r2SCAN run on Mo occupying Cu sites at the (211) twin boundary of θ-CuAl2, one solute per 0.74 nm² of GB, occupying the Cu site that is most compressed (remark: not checked against measurements) finished: E_seg vs. substitutional solute in bulk CuAl2 (E_seg < 0: segregation favored) = -0.09 eV